Compound, Symmetry, System, Method, Remark, Ionization potential [eV]
Bi2O2BrI, -, "neutral I-on-Br antisite in a sheet, 24-atom cell", DFT (r2SCAN), doubtful, 6.7
IrLiRb2H6(11-20) surface, No. 164, 8.9-Å-thick slab, TASK, -, 4.0
RbGeO6I(11-20) surface, No. 149, 10.1-Å-thick slab, hybrid DFT (HSE06), -, 7.4
PtHf2Se4Te2, -, free-standing 2D crystal, DFT (r2SCAN), doubtful, 5.0
BeMgSe2(110) surface, No. 122, 8.0-Å-thick slab, DFT (r2SCAN), -, 6.4
Co2TeO3Cl2, P21/m, "sheet, 1 layer", HISS, -, 8.8
GaIn3P4(100) surface, No. 121, 11.5-Å-thick slab, MS-PBEl, -, 5.3
Cd3S2Te, Imm2, "(010) surface, 19.3 Å film", MGGAC, -, 5.8
silver tetraiodomercurate (Ag2HgI4), No. 121, "(101)-oriented surface, 5.7-Å-thick slab", DFT (r2SCAN), -, 6.2
MgCd3S2Se2, R3m, "(11-20) surface, 10.5 Å film", r²SCAN+D3(BJ)-ATM, -, 6.0
FeGeO3 clinopyroxene, C2/c, "(001) surface, 7.5 Å film", hybrid DFT (HSE06), -, 6.0
MoSTe, No. 59, "free-standing 2D crystal, 1-layer slab", rev-vdW-DF2, -, 5.4
InCr2Cl6(11-20) surface, No. 162, 6.2-Å-thick slab, DFT (r2SCAN), -, 5.8
ZnSnS2, No. 8, "free-standing 2D crystal, 2-layer-thick film", DFT (LDA), doubtful, 6.1
astatine (At), No. 64, "free-standing 2D crystal, 1-layer slab", HSE12s, -, 6.2
Hg2SnCs2Te4(100) surface, No. 12, 8.1-Å-thick slab, hybrid DFT (HSE06), -, 4.8